[r2SCAN+rVV10] Fm-3m NaF(100) on F-43m TmNiSb(100): work of interfacial separation = 0.497 J/m², shortest nearest-neighbor distance across the interface = 2.37 Å, interface dipole = -2.49 eV